Zn3NF3 (space group P-3m1, trigonal) (temperature: 300) was studied in Boltzmann equation in PET-MAD, on a structure that the potential relaxed and DFT didn't, where its MLIP-BTE fraction of phonon thermal conductivity arising from intermode tunneling at 300 K equals 18.00 %, its proportion of heat-carrying phonon scattering due to 4-phonon interactions at 300 K (Peierls-Boltzmann equation, machine-learning force field) equals 21.0 %, its mean free path above which phonons carry half of the heat at 300 K (Boltzmann transport, machine-learned potential) equals 8.0 nm, its aa component of the lattice thermal conductivity tensor at 300 K (phonon Boltzmann equation, ML interatomic potential) equals 2.63 W/mK, its κL along b at 300 K (BTE, MLIP) equals 2.63 W/mK and its lattice thermal conductivity κL in the c direction at 300 K from the phonon BTE with a machine learning interatomic potential equals 1.52 W/mK. Li4ScCl7 (space group F-43m, cubic) (temperature: 300) was studied in Boltzmann equation in PET-MAD, on a structure that the potential relaxed and DFT didn't, where its MLIP-BTE fraction of phonon thermal conductivity arising from intermode tunneling at 300 K equals 14.00 %, its proportion of heat-carrying phonon scattering due to 4-phonon interactions at 300 K (Peierls-Boltzmann equation, machine-learning force field) equals 27.0 %, its mean free path above which phonons carry half of the heat at 300 K (Boltzmann transport, machine-learned potential) equals 19.8 nm, its aa component of the lattice thermal conductivity tensor at 300 K (phonon Boltzmann equation, ML interatomic potential) equals 1.85 W/mK, its κL along b at 300 K (BTE, MLIP) equals 1.85 W/mK and its lattice thermal conductivity κL in the c direction at 300 K from the phonon BTE with a machine learning interatomic potential equals 1.85 W/mK. Within Boltzmann equation in PET-MAD, on a structure that the potential relaxed and DFT didn't, Cu4B9Se9 (space group P-1, triclinic) (temperature: 300) is found to have a MLIP-BTE fraction of phonon thermal conductivity arising from intermode tunneling at 300 K of 51.14 %, a proportion of heat-carrying phonon scattering due to 4-phonon interactions at 300 K (Peierls-Boltzmann equation, machine-learning force field) of 15.2 %, a mean free path above which phonons carry half of the heat at 300 K (Boltzmann transport, machine-learned potential) of 8.2 nm, an aa component of the lattice thermal conductivity tensor at 300 K (phonon Boltzmann equation, ML interatomic potential) of 0.44 W/mK, a κL along b at 300 K (BTE, MLIP) of 0.50 W/mK and a lattice thermal conductivity κL in the c direction at 300 K from the phonon BTE with a machine learning interatomic potential of 0.55 W/mK. Within Boltzmann equation in PET-OMat, on a structure that the potential relaxed and DFT didn't, Dy2O2S (space group P-3m1) (temperature: 300) is found to have a MLIP-BTE fraction of phonon thermal conductivity arising from intermode tunneling at 300 K of 1.00 %, a proportion of heat-carrying phonon scattering due to 4-phonon interactions at 300 K (Peierls-Boltzmann equation, machine-learning force field) of 6.0 %, a mean free path above which phonons carry half of the heat at 300 K (Boltzmann transport, machine-learned potential) of 54.2 nm, an aa component of the lattice thermal conductivity tensor at 300 K (phonon Boltzmann equation, ML interatomic potential) of 14.90 W/mK, a κL along b at 300 K (BTE, MLIP) of 14.90 W/mK and a lattice thermal conductivity κL in the c direction at 300 K from the phonon BTE with a machine learning interatomic potential of 9.70 W/mK. MgMnSnO4 (space group P4122, tetragonal) (temperature: 300, grain: 50) was studied in Boltzmann equation in PET-OMat, on a structure that the potential relaxed and DFT didn't, where its MLIP-BTE fraction of phonon thermal conductivity arising from intermode tunneling at 300 K equals 4.34 %, its proportion of heat-carrying phonon scattering due to 4-phonon interactions at 300 K (Peierls-Boltzmann equation, machine-learning force field) equals 3.1 %, its mean free path above which phonons carry half of the heat at 300 K (Boltzmann transport, machine-learned potential) equals 97.7 nm, its aa component of the lattice thermal conductivity tensor at 300 K (phonon Boltzmann equation, ML interatomic potential) equals 9.19 W/mK, its κL along b at 300 K (BTE, MLIP) equals 9.19 W/mK and its lattice thermal conductivity κL in the c direction at 300 K from the phonon BTE with a machine learning interatomic potential equals 10.28 W/mK. Cs3RbHf2O6 (space group Ama2, orthorhombic) (temperature: 300) was studied in Boltzmann equation in PET-MAD, on a structure that the potential relaxed and DFT didn't, where its MLIP-BTE fraction of phonon thermal conductivity arising from intermode tunneling at 300 K equals 34.00 %, its proportion of heat-carrying phonon scattering due to 4-phonon interactions at 300 K (Peierls-Boltzmann equation, machine-learning force field) equals 17.0 %, its mean free path above which phonons carry half of the heat at 300 K (Boltzmann transport, machine-learned potential) equals 2.4 nm, its aa component of the lattice thermal conductivity tensor at 300 K (phonon Boltzmann equation, ML interatomic potential) equals 1.72 W/mK, its κL along b at 300 K (BTE, MLIP) equals 0.63 W/mK and its lattice thermal conductivity κL in the c direction at 300 K from the phonon BTE with a machine learning interatomic potential equals 0.58 W/mK. ZrSnO4 (space group Cmmm, orthorhombic) (temperature: 300) was studied in Boltzmann equation in PET-MAD, on a structure that the potential relaxed and DFT didn't, where its MLIP-BTE fraction of phonon thermal conductivity arising from intermode tunneling at 300 K equals 0.98 %, its proportion of heat-carrying phonon scattering due to 4-phonon interactions at 300 K (Peierls-Boltzmann equation, machine-learning force field) equals 4.0 %, its mean free path above which phonons carry half of the heat at 300 K (Boltzmann transport, machine-learned potential) equals 53.9 nm, its aa component of the lattice thermal conductivity tensor at 300 K (phonon Boltzmann equation, ML interatomic potential) equals 25.49 W/mK, its κL along b at 300 K (BTE, MLIP) equals 23.31 W/mK and its lattice thermal conductivity κL in the c direction at 300 K from the phonon BTE with a machine learning interatomic potential equals 38.08 W/mK. Within Boltzmann equation in PET-MAD, on a structure that the potential relaxed and DFT didn't, Cu4CdZnO8 (space group I-4, tetragonal) (temperature: 300) is found to have a MLIP-BTE fraction of phonon thermal conductivity arising from intermode tunneling at 300 K of 16.70 %, a proportion of heat-carrying phonon scattering due to 4-phonon interactions at 300 K (Peierls-Boltzmann equation, machine-learning force field) of 13.5 %, a mean free path above which phonons carry half of the heat at 300 K (Boltzmann transport, machine-learned potential) of 11.8 nm, an aa component of the lattice thermal conductivity tensor at 300 K (phonon Boltzmann equation, ML interatomic potential) of 2.66 W/mK, a κL along b at 300 K (BTE, MLIP) of 2.66 W/mK and a lattice thermal conductivity κL in the c direction at 300 K from the phonon BTE with a machine learning interatomic potential of 3.08 W/mK. CuBe2BS4 (space group I-42m, tetragonal) (temperature: 300) was studied in Boltzmann equation in PET-MAD, on a structure that the potential relaxed and DFT didn't, where its MLIP-BTE fraction of phonon thermal conductivity arising from intermode tunneling at 300 K equals 1.13 %, its proportion of heat-carrying phonon scattering due to 4-phonon interactions at 300 K (Peierls-Boltzmann equation, machine-learning force field) equals 9.3 %, its mean free path above which phonons carry half of the heat at 300 K (Boltzmann transport, machine-learned potential) equals 170.5 nm, its aa component of the lattice thermal conductivity tensor at 300 K (phonon Boltzmann equation, ML interatomic potential) equals 18.24 W/mK, its κL along b at 300 K (BTE, MLIP) equals 18.24 W/mK and its lattice thermal conductivity κL in the c direction at 300 K from the phonon BTE with a machine learning interatomic potential equals 18.41 W/mK. Within Boltzmann equation in PET-MAD, on a structure that the potential relaxed and DFT didn't, LuAsO4 (space group I41/amd) (temperature: 300) is found to have a MLIP-BTE fraction of phonon thermal conductivity arising from intermode tunneling at 300 K of 2.91 %, a proportion of heat-carrying phonon scattering due to 4-phonon interactions at 300 K (Peierls-Boltzmann equation, machine-learning force field) of 4.2 %, a mean free path above which phonons carry half of the heat at 300 K (Boltzmann transport, machine-learned potential) of 48.0 nm, an aa component of the lattice thermal conductivity tensor at 300 K (phonon Boltzmann equation, ML interatomic potential) of 8.21 W/mK, a κL along b at 300 K (BTE, MLIP) of 8.21 W/mK and a lattice thermal conductivity κL in the c direction at 300 K from the phonon BTE with a machine learning interatomic potential of 12.28 W/mK. La2BiTh2O3NTe (space group Pm) (temperature: 300) was studied in Boltzmann equation in PET-MAD, on a structure that the potential relaxed and DFT didn't, where its MLIP-BTE fraction of phonon thermal conductivity arising from intermode tunneling at 300 K equals 5.00 %, its proportion of heat-carrying phonon scattering due to 4-phonon interactions at 300 K (Peierls-Boltzmann equation, machine-learning force field) equals 9.0 %, its mean free path above which phonons carry half of the heat at 300 K (Boltzmann transport, machine-learned potential) equals 30.8 nm, its aa component of the lattice thermal conductivity tensor at 300 K (phonon Boltzmann equation, ML interatomic potential) equals 6.72 W/mK, its κL along b at 300 K (BTE, MLIP) equals 9.54 W/mK and its lattice thermal conductivity κL in the c direction at 300 K from the phonon BTE with a machine learning interatomic potential equals 2.19 W/mK. Within Boltzmann equation in PET-MAD, on a structure that the potential relaxed and DFT didn't, NaNb2Co2BiSb2 (space group P3m1, trigonal) (temperature: 300) is found to have a MLIP-BTE fraction of phonon thermal conductivity arising from intermode tunneling at 300 K of 4.00 %, a proportion of heat-carrying phonon scattering due to 4-phonon interactions at 300 K (Peierls-Boltzmann equation, machine-learning force field) of 6.0 %, a mean free path above which phonons carry half of the heat at 300 K (Boltzmann transport, machine-learned potential) of 25.8 nm, an aa component of the lattice thermal conductivity tensor at 300 K (phonon Boltzmann equation, ML interatomic potential) of 4.38 W/mK, a κL along b at 300 K (BTE, MLIP) of 4.38 W/mK and a lattice thermal conductivity κL in the c direction at 300 K from the phonon BTE with a machine learning interatomic potential of 0.61 W/mK.